DFT results

the reaction AlCl* → Al* + Cl* on Al-terminated D023-ZrAl3(110) was studied in rev-vdW-DF2, where its Al-Cl distance in the transition state (breaking bond) equals 2.81 Å, its magnitude of the transition state's imaginary frequency (rigid slab) equals 52 cm-1, its net Bader charge on the adsorbate in the transition state equals -0.64 e and its zero-point correction to the forward barrier equals -0.02 eV.